{"formula": "monoclinic HfO2", "sg": "P21/c", "case": "point defect Co_{Hf}, charge 0, spin 5/2, about C1 symmetry, nucleus: Co with 6 O at 1.85 to 2.14 Å, part of the defect and with the most spin", "xc": "HSE06", "remark": "not checked against measurements; a lower, rearranged state exists", "⁵⁹Co NQCC [MHz]": 166, "quadrupolar asymmetry parameter η_Q": 0.25}
{"formula": "complex formation equilibrium [Ga(H2O)6]³⁺ + C6H4O2²⁻ ⇄ [Ga(C6H4O2)(H2O)4]⁺ + 2 H2O in aqueous medium", "case": "ligand, in any protonation state: catecholate", "xc": "ωB97M-V/SMD//B3LYP-D4 with 12 explicit outer waters plus a DLPNO-CCSD(T) correction found without them", "remark": "the same calculation in ωB97M-V/SMD missed its lab check; the method's mean absolute error on like measurements is 2.3 log units", "common logarithm of the equilibrium binding constant at 25 °C": 24.1}
{"formula": "gas-phase dissociation SiH2Et → SiHEt + H", "xc": "ωB97M-V//ωB97X-D3(BJ)", "remark": "not checked against measurements", "0 K bond dissociation energy [eV]": 2.75}
{"formula": "clean Ru(0001)", "case": "full inhibitor layer of (diethylamino)trimethylsilane (bound by SiMe3(NEt2) → SiC7H18N* + ½ H2), in-plane cell area 1.57 nm², areal density of 1.9 molecules/nm²", "xc": "r2SCAN+rVV10", "mean carbon-ruthenium bond length to the surface [Å]": 2.31, "mean nitrogen-ruthenium bond length to the surface [Å]": 2.38, "average total Bader charge of the largest chemisorbed fragment of a molecule [e]": -0.39, "Δμ per cell vs. the uninhibited surface (positive for positive end outward) [e Å]": 1.65}
{"formula": "low-density a-InGaZnO4 model with ρ = 4.75 g·cm⁻³", "case": "O atom (bonded to 2 Ga and 1 Zn; 2.39 Å from the defect) at an O vacancy (charge +2; the missing O was bonded to 1 In and 2 Ga; nearest metals Ga at 1.9 Å, Ga at 2.0 Å, In at 2.4 Å, Ga at 3.3 Å and Ga at 3.5 Å)", "xc": "HSE06 on r2SCAN geometries", "remark": "such values missed their lab check; a learned potential made the glass; the sign means little, as η is near 1", "NQCC C_Q for ¹⁷O [MHz]": -5.00}
{"formula": "HfSiO4", "sg": "I41/amd", "case": "nearest-neighbor Ti_{Hf}–F_{O} pair, charge +1, Cs symmetry, atom: the defect's F, with 1 Si and 1 Hf as neighbours", "xc": "r²SCAN", "ω_E (stiffest axis, all other atoms clamped) [cm^-1]": 628, "middle principal Einstein frequency of the atom with the rest of the lattice held fixed [cm^-1]": 292, "single-atom vibrational frequency in the softest direction with all other atoms frozen [cm^-1]": 220}
{"formula": "amorphous In-Ga-Zn oxide (In:Ga:Zn = 2:1:2)", "case": "Zn atom (bonded to 6 O at 1.95 to 2.46 Å), defect-free, quenched sample 4", "xc": "r²SCAN", "remark": "such values missed their lab check; a learned potential made the glass", "⁶⁷Zn NMR quadrupolar coupling parameter C_Q [MHz]": -26.3, "η_Q": 0.87}
{"formula": "single adatom of Ru on the Mo(110) substrate capped with one pseudomorphic W layer", "xc": "r2SCAN+rVV10", "remark": "the added element's arrangement is assumed", "distance to the closest W atom at the energetically most favorable site [Å]": 2.40, "elevation above the unadsorbed surface's outermost atom at the energetically lowest site [Å]": 1.79, "q_Bader at the most stable adsorption site [e]": -0.63, "abs(m_s) of the adatom from Hirshfeld partitioning, lowest-energy adsorption site [Bohr magnetons]": 0.00}
{"formula": "Rh(acac)(CO)2 adsorbed on Al/Rh-terminated RhAl(110)", "case": "acac: acetylacetonate", "xc": "detailed balance with unit sticking on r2SCAN+rVV10//rev-vdW-DF2", "remark": "the same calculation in rev-vdW-DF2 missed its lab check on binding energies", "log₁₀ of the desorption rate coefficient in s⁻¹ at 200 °C": -14.0, "log₁₀ of the desorption rate coefficient in s⁻¹ at 300 °C": -8.0, "log₁₀ of the desorption rate coefficient in s⁻¹ at 400 °C": -3.9}
{"formula": "MoP", "sg": "P-6m2", "case": "Mo migration by the vacancy mechanism, self-diffusion, rich limits set by the pure elements or spontaneous vacancies, ignoring other compounds", "xc": "r²SCAN", "remark": "this method missed its lab check; a structure wasn't relaxed in its final electronic state; a saddle isn't fully relaxed; diffusion in real samples may be far faster", "activation energy of diffusion with equilibrium vacancies, Mo-rich [eV]": 6.29, "activation energy of diffusion with equilibrium vacancies, P-rich [eV]": 4.87}
{"formula": "amorphous phase of AlN", "case": "reaction Al-N + HBr → Al-Br + H-N of one molecule with one Al-N bond, at one representative 1.9 Å Al–N bond, attacked Al coordinated by 4 N, leaving N by 4 Al at 112°, 116° and 121° to that bond", "xc": "PBE0-D3(BJ) on r2SCAN+rVV10 geometries", "remark": "the same calculation in r2SCAN+rVV10 missed its lab check on reaction energies; a learned potential made the glass; other bonds change too; the search is unsure in glasses with a metal; the molecule falls apart with no barrier; the attacked bond doesn't fully break", "E(product) − E(empty glass) − E(free molecule) [eV]": 2.91}
{"formula": "1L-GeSe in the SnS-type phase", "case": "in a form with the polar displacement along the diagonal, on its own relaxed lattice", "xc": "PBEsol", "remark": "not checked against measurements", "energy referenced to the polar state [meV per 4-atom cell]": 6.48}